PBEsol predicts that Si: silicon with 2 B, 1 F and 1 H added, and 1 Si removed, in charge state −1, structure fab724 has an E − E_initial of -0.19 eV.
PBEsol gives SiC: 4H-SiC with 2 C, 1 F and 1 N added, in charge state +1, structure 95289f an E − E_initial of -0.78 eV.
r2SCAN gives HfO2: monoclinic HfO2 with 2 Ti and 2 H added, and 2 Hf removed, structure 15a64a an E − E_initial of -1.28 eV.
PBEsol predicts that Al2O3: α-Al2O3 with 1 C and 2 Ga added, and 1 Al and 1 O removed, in charge state −1, structure 9b2ba8 has an E − E_initial of -2.08 eV.
PBEsol predicts that MoS2: monolayer MoS2 with 1 Ni and 3 O added, structure 9c5ba9 has an E − E_initial of -4.23 eV.
r2SCAN predicts that SiO2: α-quartz with 1 Al and 1 H added, and 2 O and 1 Si removed, in charge state +2, structure 96ef3a has an E − E_initial of -1.99 eV.
r2SCAN gives GaN: GaN with 2 Mg added, and 2 Ga and 1 N removed, in charge state −1, structure 9c34e3 an E − E_initial of -0.88 eV.
r2SCAN gives ZrO2: monoclinic ZrO2 with 1 Nb added, and 2 O and 1 Zr removed, in charge state +2, structure 6c306d an E − E_initial of -0.53 eV.